| Crystal | Case | Theory | Remark | Result |
|---|---|---|---|---|
| α-antimony tritelluride | Br<sub>Te</sub> defect, 3a site, 6-fold coordinated by Sb, average neighbour distance 3.17 Å, at the chemical potentials giving the lowest formation energy, μ_Br = -1.08 eV and μ_Te = -0.22 eV referenced to the elements | r2SCAN+rVV10 with HSE06 band edges | an unsure finite-size correction; not checked against measurements | energy of formation for net charge +1 with the electron chemical potential at the VBM 0.27 eV; energy of formation for net charge -1 with the electron chemical potential at the VBM 1.41 eV; defect formation energy E^f for a mid-gap Fermi level 0.48 eV |
| clean MgO(100) | surface O atom (bonded to 5 Mg, and to W of the adsorbate; 0.3 Å above the adsorbate-free surface's top heavy atom) beside the adsorbed product of the step WF6 → WF5* + F*, coverage 0.71 × 10¹⁴ cm⁻² | r2SCAN+rVV10 | the product may have lower forms | length of the shortest oxygen–magnesium bond 2.14 Å; longest O–Mg bond 2.37 Å; O–W bond length to the adsorbate 2.24 Å |
| bilayer of PtSSe (Se-Pt-S from the bottom) on SnS<sub>2</sub> in AbC BaC stacking | site order bottom to top, uppercase = anion, coherently strained layers | optB86b-vdW | not checked against measurements; sensitive to the choice of valence shells | E<sub>tot</sub> − E<sub>tot</sub>(AbC AcB stacking) 12.68 meV per unit cell; interlayer distance between facing atomic planes 3.019 Å |
| wurtzite AlN co-doped with Sr (4.17% of cation sites) and Hf (4.17% of cation sites) | zero pressure, single Al<sub>44</sub>Sr<sub>2</sub>Hf<sub>2</sub>N<sub>48</sub> SQS realization, uniform (no nucleation or domain walls) switching through the layered hexagonal structure | r2SCAN+rVV10 | not checked against measurements | ferroelectric switching energy barrier 239.2 meV per formula unit; energy difference between the reversed and initial states at fixed dopant positions 12.8 meV per formula unit; half the switched polarization along c 128.3 μC cm⁻² |
| a shorted capacitor of polar (Pca21) Hf0.5Zr0.5O2 (001) between RuAl(110) electrodes | 8 cation planes thick, ordered alloy, CsCl-type RuAl strained to fit the film, abrupt single-domain model, polarization counted from cubic fluorite, with 1/2 O added for each outermost cation at its top interface, polarized away from the top interface | LDA on r2SCAN+rVV10 geometries | not checked against measurements; includes any change in the interface's reconstruction | uncorrected oxygen incorporation energy at the stoichiometric interface with respect to O<sub>2</sub> at 0 K -3.79 eV per O added |
| low-cristobalite SiO<sub>2</sub>(101) (single-silanol coverage: 4.9 nm⁻²) | band of the bend of OH bonded to Si (mixed with the Si-O stretch of OH bonded to Si; motion of the slab's own bonds; one mode per cell) at the reacting site after the step Hf-O-H* + SiMe3(NMe2) → Hf-O-SiMe3* + HNMe2 (earlier: HfCl4 binds at O-H and loses Cl as HCl, then H2O replaces the grafted group's Cl with OH, releasing HCl (three times)), slab model with a cell area of 1.6 nm² | r2SCAN+rVV10 | such values missed their lab check in r2SCAN+rVV10; the product may have lower forms | harmonic vibrational frequency 1029 cm-1 |
| a single In adatom on Si(111), with one F on each top Si atom | - | HSE06//r2SCAN+rVV10 | the same calculation in r2SCAN+rVV10 missed its lab check on barriers; the program warned about an electronic state; an idealized termination | adatom migration barrier for hopping in the most favorable direction 0.087 eV |
| m-hafnium dioxide | O<sub>i</sub>–Ti<sub>Hf</sub> complex, charge +1, spin 1/2, about C1 symmetry, nucleus: Hf with 8 O at 2.08 to 2.35 Å, 2.17 Å from the atom with the most spin | HSE06 | the isotropic part lacks core polarization | ¹⁷⁷Hf principal hyperfine coupling constant (smallest in magnitude) -15.5 MHz; ¹⁷⁷Hf A-tensor eigenvalue of intermediate magnitude -16.2 MHz; ¹⁷⁷Hf A-tensor eigenvalue of largest magnitude -17.1 MHz |